| compound | space group | system | functional | computed QP gap at the G0W0 level [eV] | experimental value |
|---|---|---|---|---|---|
| rhombohedral germanium monotelluride | - | - | derived from G0W0 from r2SCAN | 0.72 | optical gap = 0.8 eV (crystalline, approximate absorption edge, probably Burstein-shifted above the true gap) |
| Br$_{3}$F$_{2}$HfIn | Cm | - | derived from G0W0 from r2SCAN | 4.66 | - |
| CaGeI$_{4}$La$_{2}$ | P$\bar{3}$m1 | gap: G0W0, wavelength: 1064, thickness: 500 | derived from G0W0 from r2SCAN | 0.82 | - |
| Ba3SnH2 | Cmcm | gap: G0W0, wavelength: 1064, thickness: 500 | derived from G0W0 from r2SCAN | 0.56 | - |
| GaHSnSr | P3m1 | - | derived from G0W0 from r2SCAN | 1.04 | - |